Computed values

## Bi₂Ga₂Sr in P2/m
r²SCAN+rVV10 results
mean Bader charge (Sr): 1.39 e
mean Bader charge (Ga): 0.22 e
mean Bader charge (Bi): -0.92 e

## AlIrRh₂ in I4/mmm
DFT-r2SCAN results
mean Bader charge (Rh): -0.55 e
mean Bader charge (Ir): -0.99 e
mean Bader charge (Al): 2.10 e

## AlZnB in P3̄m1
DFT-r2SCAN results
mean Bader charge (Zn): -0.36 e
mean Bader charge (Al): 1.57 e
mean Bader charge (B): -1.21 e

## Al₃Sr₃Ge₂SbO₁₄ in P321
DFT-r2SCAN results
mean Bader charge (Sr): 1.68 e
mean Bader charge (Al): 2.57 e
mean Bader charge (Ge): 2.43 e
mean Bader charge (Sb): 3.11 e
mean Bader charge (O): -1.48 e

## double perovskite TbNaCs₂Cl₆
r²SCAN+rVV10 results
mean Bader charge (Cs): 0.88 e
mean Bader charge (Na): 0.88 e
mean Bader charge (Tb): 2.11 e
mean Bader charge (Cl): -0.79 e

## Sn₃Mg₂O₈ in C2/m
DFT-r2SCAN results
mean Bader charge (Mg): 1.77 e
mean Bader charge (Sn): 2.53 e
mean Bader charge (O): -1.39 e

## Y₂CF in P2/m
DFT-r2SCAN results
mean Bader charge (Y): 1.63 e
mean Bader charge (C): -2.35 e
mean Bader charge (F): -0.91 e

## HfBiGe₂O₈ in I4̄m2
DFT-r2SCAN results
mean Bader charge (Bi): 2.36 e
mean Bader charge (Hf): 2.81 e
mean Bader charge (Ge): 2.46 e
mean Bader charge (O): -1.26 e